DFT results

formula & case & method & electron affinity χ [eV] \\
\hline
ordered W0.5Mo0.5Te2 & 2D form, +2.4% in-plane biaxial strain & PBEsol & 3.97 \\
MgO & 2D form & LDA & 1.87 \\